compound, case, functional, remark, result
B in place of one Ni atom 4.0 Å below the ferromagnetic Ni(111) surface, -, rev-vdW-DF2, this method missed its lab check on pure metals, "substitution energy of B for Ni (B referenced to gas-phase BH3 minus 3/2 H2, Ni to ferromagnetic bulk Ni) -0.39 eV"
In on one N site 4.8 Å below the N-terminated ε-TaN(10-11) surface, -, rev-vdW-DF2, "this method missed its lab check on pure metals; metastable, as a structure with a displaced host atom lies over 1 eV lower", "E_sub(In_N) with μ_In = E(InH3, g) − 3/2 E(H2) and μ_N = E(NH3, g) − 3/2 E(H2) 8.65 eV"
single N_Sc defect 2.6 Å beneath the Sc-terminated ScSi(010) surface, "lattice constants c < a < b, N shifts off the site in the relaxed structure", rev-vdW-DF2, this method missed its lab check on pure metals, substitution energy E_sub with NH3 gas minus 3/2 H2 as the N reservoir and solid Sc as the Sc reservoir 3.29 eV
Ag on Ru's site in amorphous Ru50Zr50, mean over sites, PBEsol on r2SCAN geometries, not checked against measurements; a learned potential made the glass, substitutional defect formation energy (bulk Ag and bulk Ru reservoirs) 0.50 eV